O dangling bond (backed by one Ge) with added H near the interface of GeO2 on Ge(001) (model 2), 4.3 Å into the amorphous GeO2 from interface 2 / HISS (remark: one site in one model; shallow levels aren't counted; a lower structure may be missing; includes a wider rearrangement of the stack) / single stable charge state over the full range of EF in the Ge gap: 0.00 e
Si dangling bond (backed by two O and one Ge) with added H near the interface of SiO2 on Ge(001), 1.1 Å into the amorphous SiO2 from interface 2 / r2SCAN meta-GGA (remark: one site in one model; shallow levels aren't counted; a lower structure may be missing) / single stable charge state over the full range of EF in the Ge gap: 0.00 e
a Ge dangling bond (backed by three Ge) with added F near the interface of HfO2 on Ge(001), 0.4 Å into the Ge from interface 1, the upper (001) face of Ge against HfO2 / HSE06 hybrid DFT (remark: one site in one model; shallow levels aren't counted; a lower structure may be missing) / single stable charge state over the full range of EF in the Ge gap: 0.00 e
an O vacancy near the interface of Al2O3 on Ge(001), 3.4 Å into the amorphous Al2O3 from interface 2, the lower (001) face of Ge against Al2O3, at a site bonded to 3 Al / HSE06 hybrid DFT (remark: one site in one model; shallow levels aren't counted; a nearby site is lower; a lower state of another sort isn't counted; includes a wider rearrangement of the stack; a lower structure may be missing) / single stable charge state over the full range of EF in the Ge gap: 2 e